Calculated properties

compound  system  theory  remark  isotropic ⁶¹Ni hyperfine coupling a [MHz]
cubic Y₂O₃  nickel atom occupying an yttrium lattice site, charge -1, spin 1, on the Y site with 6 O at a mean 2.28 Å, about S6 symmetry, nucleus: Ni with 6 O at 2.24 Å, part of the defect and with the most spin  HSE06 hybrid DFT  transition-metal guests' couplings missed their lab check; much of the isotropic part may be the PAW potential's error; the orbital term is left out, and may be large  74.3
rutile TiO₂  nickel atom occupying a titanium lattice site, charge +2, spin 1, about Cs symmetry, nucleus: Ni with 6 O at 1.85 to 1.87 Å, part of the defect, 1.86 Å from the atom with the most spin  r2SCAN on HSE06 geometries  transition-metal guests' couplings missed their lab check; a lower, rearranged state exists; the ground state is unsure; much of the isotropic part may be the PAW potential's error; the orbital term is left out, and may be large  18.0